| formula | space group | case | experiment | theory | remark | result |
|---|---|---|---|---|---|---|
| WBi$_2$O$_6$ | No. 41 | uniaxial [010] strain of -2.25% | - | r2SCAN | doubtful: two programs disagree under PBEsol | calculated E$_g$^dir 2.500 eV |
| Al$_2$Sc$_2$YN$_5$ | No. 139 | - | - | HSE06 | - | calculated E$_g$^dir 1.115 eV; hole effective mass (harmonic mean over directions) 0.354 m0 |
| Al2S2Se | Imm2 | - | - | M06-SX | - | calculated E$_g$^dir 2.383 eV |
| AuKBr$_2$ | No. 194 | - | - | HISS+SOC | - | calculated E$_g$^dir 4.720 eV; hole effective mass (harmonic mean over directions) 1.669 m0; shear modulus (VRH average) 1.53 GPa; VRH-averaged elastic modulus E 4.34 GPa; elastic constant C$_{11}$ 9.52 GPa; elastic constant C$_{12}$ 5.94 GPa |
| HgCdZn$_2$S$_3$Se | No. 6 | (001) biaxial strain, ε = +2.4% | - | HSE06 | - | calculated E$_g$^dir 1.492 eV; elastic strain energy 8.344 meV/atom; mean in-plane normal stress in the tension-positive convention 2.348 GPa |
| Cd$_3$LiTlO$_4$ | No. 8 | at the lattice parameters of CsLiCd$_3$O$_4$ | - | HSE06 | - | calculated E$_g$^dir 2.320 eV |
| Zn$_3$Be$_2$Se$_4$Te | No. 44 | - | - | HSEsol+SOC | - | calculated E$_g$^dir 2.216 eV |
| CuAu-ordered AlCuSe$_2$ | - | uniaxial [110] strain of -0.8% | unstrained AlCuSe2 (chalcopyrite, I-42d): band gap = 2.67 eV | vdW-DF-cx | - | calculated E$_g$^dir 1.086 eV |